DFT-r2SCAN run on AgMoO2(AsO4) [Pbca] finished: net magnetic moment μ = 0.00 μ_B/atom
r²SCAN+D4 run on ScTeI [Pmmn] finished: calculated density = 4.85 g/cc, decomposition energy ΔEd (compound minus competing phases) = 5 meV atom⁻¹